- MnFe2PdNi2 [Cm]: LDA DOS near EF (about ±0.2 eV) 1.080 states/eV per atom, degree of spin polarisation around EF 16.18 %, maximum site-projected spin moment 2.863 μB